Simulation summary

Within DFT-PBEsol, V5Si in Cmmm is found to have a DOS within ~0.2 eV of EF of 0.957 states/eV per atom, a GH of 62.64 GPa, an E_VRH of 170.4 GPa, a free-carrier plasma energy averaged over all directions of 3.379 eV, a directionally averaged resistivity–mean free path product of 12.08 10⁻¹⁶ Ω m² and a Voigt-Reuss-Hill Poisson ratio ν_VRH of 0.360.